At the GGA-PBEsol level, a (110)-oriented slab of Ga2Pd2PtRh (around 7 Å in thickness, indices relative to the ordered structure's axes) shows a calculated energy gap of 0.00 eV.

According to r2SCAN meta-GGA, AsS5ScY5 (P1) has a calculated energy gap of 0.00 eV.

At the GW (G0W0 from r²SCAN) level, an atomically thin sheet of PtS6Sn2 (C2/m) (layer count 1) shows a calculated energy gap of 3.17 eV.

At the GGA-PBEsol level, Bi2Ca3EuSb4 (Cm) shows a calculated energy gap of 0.00 eV.

According to mBEEF, GaLaRh (100) (P4/nmm) (film thickness 4.3 Å) has a calculated energy gap of 0.00 eV.

According to r2SCAN meta-GGA, the (100) surface of Zr6MoRh (I4/mmm) (11.6 Å film) has a calculated energy gap of 0.00 eV.

According to GGA-PBEsol, CsNa2TaS4 (I-42m) has a calculated energy gap of 2.53 eV.

At the HSEsol+SOC level, BaGaPd2 (11-20) (R-3m) (film thickness 4.4 Å) shows a calculated energy gap of 0.00 eV.

According to HSE06 hybrid DFT, Al2AsGaIn3N3P2 (P1) has a calculated energy gap of 0.00 eV.

At the GGA-PBEsol level, La4PSSe2 (I4/mmm) shows a calculated energy gap of 0.00 eV.

According to HSE06 hybrid DFT, Pt4Ag (R-3m) has a calculated energy gap of 0.00 eV.

According to OFR2, Al2MoRh3 (P4/mmm) has a calculated energy gap of 0.00 eV.